Simulation summary

reaction Ru(tmm)* → Ru(CH2C(CH)CH2)* + H* on Ru(10-15), tmm: trimethylenemethane; RPBE//rev-vdW-DF2 (remark: this method puts whole depositions too far uphill); reaction energy relative to isolated adsorbed species, without coadsorbate interactions 0.10 eV
HCOOH(ads) → CHOH(ads) + O(ads) on Mo(110) at a Cl precoverage of 5.3 nm⁻², 1.12 nm² cell; optB88-vdW//rev-vdW-DF2 (remark: not checked against measurements; the layer rearranges into a higher form than its reference, and a lower one may exist); reaction energy relative to isolated adsorbed species, without coadsorbate interactions -0.95 eV